Task: estimate the HSE06 result for an atomically thin sheet of ScSb3Se4Te2 (+3% uniaxial strain in its plane, at right angles to a shortest lattice vector).
Answer: theoretical VBM–CBM gap 1.34 eV

Task: estimate the r²SCAN result for BaFeRhO6 [P312] (at 1.5 GPa) (remark: doubtful).
Answer: atomic volume 14.0 Å3/atom

Task: estimate the SCAN result for TaSiAs [P3_112] (remark: doubtful: it includes the strain energy of another functional's geometry).
Answer: formation enthalpy -0.19 eV atom⁻¹

Q: What does r²SCAN+rVV10 give for LaLuTa2N4O2 [Fmm2] (remark: doubtful: it includes the strain energy of another functional's geometry)?
A: The formation enthalpy is -2.23 eV atom⁻¹.

Q: What does r²SCAN give for V2WC2 [Cmc2_1]?
A: The electronic density of states near the Fermi level (within about 0.2 eV) is 0.526 states/eV per atom.

Task: estimate the PBEsol result for C14H18Br2I2N2 [P-1].
Answer: theoretical minimum direct band gap 2.517 eV

Q: What does HSE06+D3(BJ) give for C8H5ClN4 [P-1] (at 4.5 GPa) (remark: doubtful: the cell isn't fully relaxed)?
A: The theoretical VBM–CBM gap is 3.25 eV.

Task: estimate the HSE06 result for MnNi2Ga3 [P4/mmm] (remark: not the ground state).
Answer: electronic density of states near the Fermi level (within about 0.4 eV) 0.314 states/eV per atom and largest atomic spin magnetic moment 3.925 Bohr magnetons

Task: estimate the SevenNet-0 (machine-learned potential) result for NaO2Cl [Cmcm] (remark: doubtful: it relaxed to a cell whose proportions differ from the given one's by over 8%).
Answer: shear modulus (VRH average) 7.73 GPa, isotropic Young's modulus in the Voigt–Reuss–Hill (VRH) scheme 20.99 GPa, νH 0.357, aggregate compressional wave velocity VP 4.031 km s⁻¹, shear sound speed (polycrystalline) 1.900 km s⁻¹ and Debye temperature from elastic constants 245.1 K

Task: estimate the PET-OMAD-S (machine-learned potential) result for HfZr2Zn3 [I4/mmm] (I4/mmm order with 56% unlike pairs).
Answer: atomic volume 17.7 Å3/atom

Task: estimate the PBEsol result for BeHg2ZnTe4 [R3m].
Answer: theoretical minimum direct band gap 0.194 eV

Task: estimate the SevenNet-0 (machine-learned potential) result for Li2C2N2SeS [P1] (P1 order with 56% unlike pairs).
Answer: atomic volume 22.7 Å3/atom

Task: estimate the r²SCAN result for La2Au6Tl [P-3m1] (on the lattice of La2Au6Al).
Answer: electronic density of states near the Fermi level (within about 0.2 eV) 0.417 states/eV per atom, shear modulus (VRH average) 20.92 GPa, isotropic Young's modulus in the Voigt–Reuss–Hill (VRH) scheme 59.39 GPa, C11 139.1 GPa, C12 102.4 GPa and C13 116.7 GPa

Task: estimate the PET-MAD-S 1.6 (machine-learned potential) result for Rb2NaAuH6 [I4/mmm].
Answer: C44 11.29 GPa, νH 0.160, aggregate compressional wave velocity VP 2.877 km s⁻¹, shear sound speed (polycrystalline) 1.830 km s⁻¹ and Debye temperature from elastic constants 231.8 K

Task: estimate the HSE06 result for MgCd5O6 [P31m].
Answer: theoretical VBM–CBM gap 1.58 eV

Q: What does HLE17 give for C14H8S2 [P2_1/c] (on the lattice of C14H8Se2) (remark: doubtful)?
A: The harmonic mean of the directional hole effective masses is 5.183 mₑ.